Calculated properties

Compound & Symmetry & Case & Functional & Calculated band gap Eg [eV] \\
\hline
CoPdNi2 & R3m & +1.2% biaxial strain in the (0001) plane & r²SCAN & 0.00 \\